Simulation summary

orthorhombic Ba2GeS4 in Pnma, n-type carriers / HSE06+SOC / Seebeck coefficient S at T = 900 K and doping concentration 1e+18 cm⁻³: -638 μV K⁻¹ / Seebeck coefficient S at T = 900 K and doping concentration 1e+19 cm⁻³: -441 μV K⁻¹ / Seebeck coefficient S at T = 900 K and doping concentration 1e+20 cm⁻³: -249 μV K⁻¹ / Seebeck coefficient S at T = 900 K and doping concentration 1e+21 cm⁻³: -91 μV K⁻¹